DFT results

InGa3N2As2 (Cmm2), C substituting for N, 1 in 8; LDA; DOS within ~0.4 eV of EF 0.157 states/eV per atom
(100) tetragonal CdHg₂ZnS₄ surface (I-42m), 14.3 Å thick; HSE06; mean nearest-neighbour distance 2.380 Å; z_max − z_min of the slab's atomic positions 14.78 Å; shortest interatomic distance 2.257 Å
tetragonal Sr₂IrRh₄Sb₃ (P-4m2), neutral antimony-site vacancy (V_Sb) (5-fold site), supercell size: 30 atoms, reference: pure elements; HSE06 (remark: doubtful: it includes the strain energy of another functional's geometry); E_f 3.57 eV
(010) orthorhombic HfTi₂SiO₈ surface (Imm2), 9.7 Å thick; N12-SX; calculated Eg (direct) 2.774 eV
(100) tetragonal La₄CoTe₂ surface (I4/mmm), 9.7 Å thick; r2SCAN; calculated band gap Eg 0.00 eV
Fe2Co3, (0001) film, about 8 Å thick ({111} on the underlying cubic axes), with Mn for the outermost Co; optB88-vdW; DOS within ~0.2 eV of EF 0.971 states/eV per atom; spin polarization near the Fermi level -60.93 %; highest spin magnetic moment among all atomic sites 4.060 μ_B
orthorhombic HfVO₄ (Pmc2₁); LDA+U; highest spin magnetic moment among all atomic sites 1.034 μ_B
Y2Ni4AuAs3 (P-4m2), neutral Y vacancy, 30-atom cell; PBEsol; DOS within ~0.4 eV of EF 0.638 states/eV per atom